Calculated properties

r²SCAN gives Cs3InCl6 in F-43m a formation enthalpy of -2.0 eV per atom.